monoclinic (P21/c) Hf0.5Zr0.5O2 with N on 3.12% of the anion sites and compensating vacancies on 1.56% of the O sites, clamped to the polar phase's (001) plane at 0% biaxial strain, in its own lowest orientation, one quasi-random Hf16Zr16O61N2 cell / r²SCAN+rVV10 / V per cation 34.52 Å³ / average in-plane stress (positive = tensile, negative = compressive) -1.0 GPa
gas-phase dissociation SiPh(OMe)2⁻ → SiPh(OMe) + OCH3⁻ / ωB97M-V//ωB97X-D3(BJ) (remark: not checked against measurements) / E_diss at 0 K 3.16 eV
Mo(NH2)Cl2 adsorbed on the Mo/N-terminated (001) surface of β-Mo2N / rev-vdW-DF2 (remark: some starts fell apart, so it may be short-lived) / shortest bond between an Mo atom of the adsorbate and an Mo atom of the surface 2.33 Å / shortest interfacial Cl–Mo bond, adsorbate Cl to surface Mo 2.45 Å / shortest interfacial N–Mo bond, adsorbate N to surface Mo 2.14 Å / maximum Mo-Cl bond length within the adsorbate 2.79 Å / r(Mo–N) within the adsorbate 2.09 Å / r(N–H) within the adsorbate 1.03 Å
loss of one H atom from adsorbed CH2CH to the Al/Ir-terminated IrAl(110) surface, leaving C2H2* and H* / optB88-vdW//rev-vdW-DF2 (remark: not checked against measurements) / reaction energy with each species adsorbed separately -0.53 eV
gas-phase reaction Si(CH3)3(NHSi(CH3)3) + Si(OH)2(OSiH3)2 → Si(CH3)3(OSi(OH)(OSiH3)2) + Si(CH3)3(NH2), second reactant: a molecular model of a geminal silanol; surface modeled: silica / transition-state theory with Eckart tunneling on PBE0-D3(BJ)//ωB97X-D3(BJ) (remark: not checked against measurements) / base-10 logarithm of the limiting high-pressure rate constant k∞ in cm³ molecule⁻¹ s⁻¹ at 100 °C -25.8 / base-10 logarithm of the limiting high-pressure rate constant k∞ in cm³ molecule⁻¹ s⁻¹ at 200 °C -24.2 / base-10 logarithm of the limiting high-pressure rate constant k∞ in cm³ molecule⁻¹ s⁻¹ at 300 °C -23.2 / base-10 logarithm of the limiting high-pressure rate constant k∞ in cm³ molecule⁻¹ s⁻¹ at 400 °C -22.5
bare RuAl(110) surface, surface Al atom (bonded to 6 Ru and 3 Al, and to N, C and Co of the adsorbate; 0.2 Å below the adsorbate-free surface's top heavy atom) beside intact adsorbed Co(CO)3(NO), surface coverage 1.00 nm⁻² / r²SCAN+rVV10 (remark: at best metastable, as a reacted form is lower) / length of the shortest aluminum–ruthenium bond 2.41 Å / distance from Al to its farthest bonded Ru neighbor 2.71 Å / minimum bond distance r_min(Al–Al) 2.82 Å / longest Al–Al bond length 2.90 Å / bond length between surface Al and adsorbate N 2.12 Å / bond length between surface Al and adsorbate C 2.33 Å
intermediate in the aqueous cleavage of the Si-O bond of Si(OH)3-OSi(OH)3 (a cluster model of SiO2) by water, 1 further explicit water, in pure water, associative path; at this point: adduct / B3LYP-D4/C-PCM / Si–O(leaving group) distance 1.661 Å
reactant complex of the gas-phase abstraction MoHCp(CO)3 + OH → MoCp(CO)3 + H2O, 2S+1 = 2 / PW6B95-D3(BJ)//ωB97X-D3(BJ) (remark: not checked against measurements) / relative enthalpy at 298 K (vs. separated reactants) -51.2 kJ mol⁻¹
gas-phase reaction [Be(OEt)2]2 → 2 Be(OEt)2 / a collision-limit estimate on PBE0-D3(BJ) (remark: not checked against measurements) / common logarithm of an upper bound on the high-pressure-limit rate constant in s⁻¹ at 200 °C -5.3 / common logarithm of an upper bound on the high-pressure-limit rate constant in s⁻¹ at 300 °C -0.7 / common logarithm of an upper bound on the high-pressure-limit rate constant in s⁻¹ at 400 °C 2.5
trigonal Te [P3121], interstitial W / DD-RSH-CAM (remark: an unsure finite-size correction; a lower state may be missing; spin-orbit coupling matters here, and is left out; less sure for a partly filled d or f shell; this method missed its lab check) / (1+/0) level relative to the valence band maximum 0.24 eV / (1+/0) level's depth below the conduction band minimum 0.20 eV
cyclo[CH(O)CHCHCHCH] adsorbed on W(110) / optB88-vdW//rev-vdW-DF2 (remark: the same calculation in rev-vdW-DF2 missed its lab check) / formation energy relative to H2O(g), CH4(g) and H2(g) 3.26 eV
Si–O bond cleavage by aqueous OH⁻ in the low-k organosilicate cluster model Si(CH3)2(OH)-OSi(OH)3, explicit solvation by 3 further H2O, 1 mol dm⁻³ etchant, by an associative mechanism / ωB97M-V/C-PCM//B3LYP-D4 (remark: this method missed its lab check; the change with temperature is unreliable) / lg(k/s⁻¹) per bond from Eyring theory at 80 °C and c(etchant) = 1 mol/L 0.4
SiC [F-43m], substitutional Al solute on the Si site at a coherent (111) twin boundary, rotational twin, charge state -1 / PBEsol on r²SCAN geometries (remark: not checked against measurements) / dopant segregation energy at the site closest to the fault plane, taken from the side of the polar fault with the lower dopant energy, negative values meaning segregation is favored -0.013 eV
β-Ga2O3 [C2/m], C interstitial, total magnetic moment 0 μB for q = +4 and 1 μB for q = +3 / r²SCAN + one-dimensional multiphonon theory with HSE06 coupling (remark: one charge is never the lowest (negative U); from an extrapolated curve; near or past the s-wave limit, so it only shows fast capture; such values missed their lab check badly, and real capture can be far faster) / electron-capture cross section of the +4 charge state at 300 K, direct multiphonon process 8.5e-13 cm²
aqueous cleavage of the Hf-O bond of Hf(OH)3-OZr(OH)3 (a cluster model of doped or mixed HfO2) by H2O2 (keeping its O-O bond), 3 additional explicit H₂O, etchant at 1 mol L⁻¹, path starting with binding of the new group at the metal center / ωB97M-V/SMD//B3LYP-D4 (remark: this method missed its lab check; the metal has fewer neighbors than in many solids, so may react far more easily than its film; the metal may hold too few waters; ωB97M-V's barriers on metals are below measured ones; forms with a further bridge, which can be much lower, were left out) / ΔE‡_elec(gas) contribution to ΔG‡ (25 °C) 36.9 kJ mol⁻¹ / continuum solvation contribution to the Gibbs energy of activation at 25 °C 23.7 kJ mol⁻¹ / zero-point energy contribution to the Gibbs free energy of activation at 25 °C -4.7 kJ mol⁻¹ / thermal enthalpy term in the activation free energy at 25 °C -1.8 kJ mol⁻¹ / −TΔ‡S (25 °C) 3.1 kJ mol⁻¹
wurtzite GaN, substitutional S on the N site complexed with the H interstitial, charge 0, atom: N with 4 Ga at 1.91 to 1.97 Å, 2.4 Å from the defect / r2SCAN / ground-state Bader charge of N -1.61 e / change in N Bader charge relative to the perfect crystal 0.00 e
homogeneous gas-phase ligand metathesis InF3 + SiH3N(CH3)2 → In(N(CH3)2)F2 + SiH3F / ωB97X-D3(BJ) / ΔrS(298 K, 1 bar) 1.0 J/(mol K) / ΔZPVE from reactants to products -0.5 kJ mol⁻¹
InGaZnO4 (amorphous, quench rate = 3 K/ps), O atom (bonded to 2 In and 1 Ga; 3.80 Å from the defect) at interstitial H (charge +1; as a hydroxyl; nearest metals Ga at 2.3 Å, Zn at 2.4 Å, Zn at 2.5 Å, Ga at 2.6 Å and Zn at 3.2 Å) / r2SCAN (remark: not checked against measurements; a learned potential made the glass; without the cell's charged background, about 0.2 eV higher per unit of positive charge; with the core hole its sign may differ) / O 1s binding energy shift in the initial-state approximation, relative to the O mean in the pristine film -0.41 eV / initial-state chemical shift of the O 1s XPS binding energy from the same atom's defect-free value -0.04 eV
amorphous Si3N4 with 4.3 NH2 and 4.3 NH per nm², reaction APTES → SiC9H23NO3* (in which the surface's N-Si bond parts; APTES = (3-aminopropyl)triethoxysilane), 1.16 nm² cell, gas at 10 Pa / transition-state theory on r²SCAN+rVV10 (remark: this method missed its lab check on sticking probabilities; crowded by its periodic images; its edge-sharing tetrahedra may be unusually reactive; one patch of a glass that a learned potential made; the slab has a lower form; with estimated vibrations) / Arrhenius activation energy of the reaction from the adsorbed state at 250 °C 1.50 eV / log10 of the frequency factor for reaction of the adsorbed molecule in s⁻¹ at 250 °C 14.5 / log10 of the first-order rate constant for reaction of the adsorbed species, in s⁻¹, at 250 °C 0.0 / log10(r_fwd / s⁻¹) per site at 250 °C, reverse reaction neglected -4.4
grain boundary diffusion of Ag along the Σ5 (310)[001] symmetric tilt grain boundary in fcc Au / RPBE (remark: the same calculation in r2SCAN missed its lab check) / segregation energy from the Au lattice interior, most stable bulk site as reference (negative = stable segregation) -0.05 eV
gaseous GaMe(PH3)⁻, doublet, anion of: methyl(phosphine)gallium / ωB97X-D3(BJ) (remark: a structure keeps a stray imaginary mode; more diffuse functions might bind the anion more; the ion is at best metastable) / Ga–C distance 2.113 Å / Ga–P distance 2.577 Å / angle subtended at Ga by C and P 89 deg
NbSi2 [P6222], random vacancies on the Nb sublattice, 5.8 defects per 100 lattice sites, i.e. 17% of the Nb sublattice, static lattice, directionally averaged / r²SCAN + Kubo-Greenwood on PBEsol geometries (remark: not checked against measurements) / ρ_res 205 uOhm cm / specific residual resistivity of the defects ρ0/c 35 μΩ cm per % of sites
the reaction CH3CO* → CH3* + CO* on Mo(111) / r²SCAN+rVV10//rev-vdW-DF2 (remark: not checked against measurements) / reaction energy with each species adsorbed separately -0.46 eV
decomposition of adsorbed CHCCHCC to adsorbed CCHCC and adsorbed CH on the Ru(0001) surface / optB88-vdW//rev-vdW-DF2 (remark: not checked against measurements) / reaction energy with each species adsorbed separately 0.07 eV
amorphous indium gallium zinc oxide with an atomic ratio of In:Ga:Zn = 1:2:1, O atom (bonded to 1 In, 2 Ga and 1 Zn at 1.85 to 2.24 Å) (the higher in coupling of 2 such), defect-free, melt-quenched sample 1 / LAK on r²SCAN geometries (remark: such values missed their lab check; a learned potential made the glass; the sign means little, as η is near 1) / electric quadrupole coupling constant C_Q of the O-17 nucleus 2.73 MHz
reaction Co(tmeda)(C2H5)Cl* + H* → Co(tmeda)Cl* + C2H6* on Al/Co-terminated CoAl(110), tmeda: tetramethylethylenediamine / rev-vdW-DF2 (remark: this method puts whole depositions too far uphill; the program warned about an electronic state) / reaction energy with each species adsorbed separately -0.67 eV
SiCO glass without hydrogen (carbon content 9 at.%, represented by Si42C10O64), one HCl molecule, lowest-energy site in one cell, centered 3.26 Å from the nearest atom of the pristine glass, shortest contact H–O 2.03 Å / r²SCAN on r²SCAN+rVV10 geometries (remark: not checked against measurements; the glass is a bond-switching model; for the intact gas, which may also react with the glass) / solution energy (relative to the free gas, negative if bound) -0.23 eV
amorphous In-Zn oxide (In:Zn = 1:3), O atom (bonded to 3 In and 1 Zn; 1.59 Å from the defect) at interstitial H (charge -1; as a hydroxyl; nearest metals In at 2.3 Å, Zn at 2.4 Å, Zn at 2.6 Å, In at 2.7 Å and Zn at 2.7 Å) / LAK on r²SCAN geometries (remark: such values missed their lab check; a learned potential made the glass; it may ionize in a larger cell; metals trap two of the electrons, and in HSE06 such forms are almost never as stable as charge +1) / electric quadrupole coupling constant C_Q of the O-17 nucleus 1.79 MHz
phenol adsorbed on Si0.5Ge0.5(100)-(2×1), with one H on each dimer atom, not dissociated, surface concentration 0.82E14 cm-2 / r²SCAN+rVV10 (remark: one random arrangement of the alloy) / shortest non-bonded adsorbate H to surface H distance 1.96 Å
amorphous indium gallium zinc oxide with an atomic ratio of In:Ga:Zn = 3:2:1, O atom (bonded to 2 In and 1 Ga; 3.82 Å from the defect) at an O vacancy (charge +2; the missing O was bonded to 2 In, 1 Ga and 1 Zn; nearest metals Zn at 2.5 Å, In at 2.8 Å, Ga at 2.8 Å, In at 3.3 Å and In at 3.5 Å) / r2SCAN (remark: not checked against measurements; a learned potential made the glass; includes a lasting rearrangement of the glass; without the cell's charged background, about 0.2 eV higher per unit of positive charge; with the core hole its sign may differ) / O 1s binding energy shift in the initial-state approximation, relative to the O mean in the pristine film 0.62 eV / initial-state chemical shift of the O 1s XPS binding energy from the same atom's defect-free value 0.08 eV
amorphous HfO2 with 6.7 OH/nm², reaction O-[C3H9Si]* + HfCp2Cl2 → O-Hf(C5H5)2Cl* + [C3H9Si]Cl (HfCp2Cl2 = dichlorobis(cyclopentadienyl)hafnium) at a full inhibitor layer of (dimethylamino)trimethylsilane (bound by SiMe3(NMe2) + H* → SiC3H9* + C2H7N; 2.5 per nm²), 10 Pa gas pressure, 1.19 nm² cell / transition-state theory on optB88-vdW//r²SCAN+rVV10 (remark: not checked against measurements; a higher saddle may lie on the way; an unconfirmed saddle; one patch of a glass that a learned potential made; with estimated vibrations) / log10 of the net turnover frequency in s⁻¹ at 150 °C, neglecting competing reactions -30.5 / log10 of the net turnover frequency in s⁻¹ at 250 °C, neglecting competing reactions -24.8 / log10 of the net turnover frequency in s⁻¹ at 350 °C, neglecting competing reactions -20.8
a free-standing (101) film of 8 cation layers cut from polar orthorhombic (Pca21) ZrO2, polar axis c, with 4 H2O taken up on each face and 1 × (H⁺ taken off on the positive face and H⁺ added on the negative face) per 37 Å² cell / r²SCAN+rVV10 (remark: not checked against measurements) / surface formation energy (mean of both faces, relative to the crystal and free H2O at 0 K) -0.49 J m⁻² / relative energy ΔE taking the bulk m-phase (P21/c) and isolated H2O at 0 K as zero -106.5 meV per cation / bulk energy difference ΔE, parent phase minus monoclinic (P21/c) phase 34.8 meV per cation / E_ads(H2O) per cell vs. the bare slab (negative = favourable) -12.180 eV